Computed values

When the [Ni(C<sub>2</sub>H<sub>3</sub>N<sub>3</sub>)(H<sub>2</sub>O)<sub>5</sub>]2+ cation in aqueous media (octahedral, triplet, ligand bound by 1 ring N, protonated at ring N; ligand, in any protonation state: 1,2,4-triazole) is calculated with ωB97M-V/SMD//B3LYP-D4 with no outer waters, the Wiberg bond order of the Ni–N(ring) bond is 0.23 and the Wiberg bond order between Ni and coordinated water is 0.16.

When perovskite-phase SrZrO<sub>3</sub> (coherent (110) layer, biaxial misfit strain u<sub>m</sub> = +2%, Pnma phase, pseudo-cubic axes ordered a ≤ b) is calculated with LDA (remark: not checked against measurements), the unit-cell dimension a is 4.057 Å, the cell length b is 4.057 Å, the lattice constant c is 4.136 Å, the volume per formula unit is 68.04 Å3, the average bond angle at anions shared by neighboring octahedra is 154.6 deg and the maximum absolute deviation of the lattice angles α, β, γ from 90° is 2.3 deg.

When an isolated Ru adatom on a pseudomorphic Ag monolayer on W(110) is calculated with transition-state theory on r2SCAN+rVV10 (remark: not checked against measurements; the clean slab's structure differs between functionals; the added element's arrangement is assumed; the prefactor is assumed, and may be tenfold off), the single-path rate of place exchange between adatom and surface atom at 25 °C is 0.088 s⁻¹, the single-path rate of place exchange between adatom and surface atom at 100 °C is 44 s⁻¹, the single-path rate of place exchange between adatom and surface atom at 250 °C is 51000 s⁻¹ and the single-path rate of place exchange between adatom and surface atom at 400 °C is 2.6e+06 s⁻¹.

We ran ωB97M-V//ωB97X-D3(BJ) on the gas-phase dissociation FeBr(CO)4⁺ → Fe(CO)4⁺ + Br (remark: not checked against measurements; a ground state's spin is unsure) and found that its D(0 K) is 1.74 eV.

When AlMe2Cl adsorbed on fluorinated bixbyite In2O3(111), with 3.4 bridging F per nm² (coverage 0.56 per nm², reacted: split into AlC2H6 (on F and O) and Cl (on In), 1 Al-Cl bond opened) is calculated with r2SCAN+rVV10 (remark: not checked against measurements; counts from the monomer, though the vapour can be largely dimers; other products may be lower), the ΔE<sub>ads</sub>, reactive, from the gas phase (exothermic < 0) is -2.64 eV.

When the GaF<sub>3</sub>···HCOOH precursor complex on the gas-phase protolysis pathway to Ga(HCOO)F<sub>2</sub> + HF (singlet spin state) is calculated with ωB97M-V//ωB97X-D3(BJ) (remark: not checked against measurements), the 298 K enthalpy referenced to the isolated reactants is -144.7 kJ/mol.

When the gas-phase dissociation SnCl2(NHMe2) → SnCl(NHMe2) + Cl is calculated with PBE0-D3(BJ)//ωB97X-D3(BJ) (remark: not checked against measurements), the bond strength (BDE, 0 K) is 4.14 eV.

We ran transition-state theory on rev-vdW-DF2//r2SCAN+rVV10 on the reaction SiH4(g) → SiH3* + H* (dissociative adsorption; SiH3 goes to the C atom and H to the Si atom) at an atom of a step's edge and the lower terrace's nearest (bare C and bare Si) on otherwise H-passivated 4H-SiC(0001) surface with bilayer-high steps (2.62 nm² slab cell) (remark: r2SCAN+rVV10 missed its lab check on barriers) and found that its common logarithm of the barrier-crossing frequency per free site, in s⁻¹, from the gas at 1 Torr and 1100 °C is 3.9, its common logarithm of the barrier-crossing frequency per free site, in s⁻¹, from the gas at 1 Torr and 1350 °C is 4.0 and its common logarithm of the barrier-crossing frequency per free site, in s⁻¹, from the gas at 1 Torr and 1600 °C is 4.1.

When the gas-phase ion-pair formation e⁻ + InBr3(PMe3) → InBr2(PMe3)⁺ + Br⁻ + e⁻ is calculated with B2GP-PLYP-D3(BJ)//ωB97X-D3(BJ) (remark: not checked against measurements), the thermochemical reaction threshold ΔE(0 K) is 6.49 eV.

We ran PBEsol ΔSCF on r2SCAN+rVV10 geometries on a C atom (bonded to H and 2 C) of intact adsorbed acetylacetone (enol) on clean monoclinic ZrO<sub>2</sub>(-111) slab (adsorbate coverage of 0.75 per nm²) (remark: not checked against measurements; at best metastable, as a reacted form is lower) and found that its C 1s BE shift (ref. C bound to H and 2 C in Hacac vapor) is -1.45 eV.

We ran r2SCAN+rVV10 on Al-substituted polar orthorhombic HfO<sub>2</sub> with Al on 6.25% of cation sites and 1.56% of the O sites vacant to compensate it (Hf<sub>30</sub>Al<sub>2</sub>O<sub>63</sub> SQS supercell, one configuration, matched to the polar phase's (001) plane at -1% biaxial strain, own lowest-energy orientation) and found that its volume per cation site is 32.38 Å3 and its average biaxial film stress σ<sub>f</sub> (compressive negative) is -4.5 GPa.

We ran rev-vdW-DF2//r2SCAN+rVV10 on AlMe2Cl adsorbed on α-cristobalite SiO2(101) with 4.9 NH2 per nm² (adsorbed as the whole molecule, 0.61 per square nanometre) (remark: not checked against measurements; counts from the monomer, though the vapour can be largely dimers; the surface is metastable, as it has a lower form) and found that its binding energy to the surface (negative if bound) is -1.62 eV.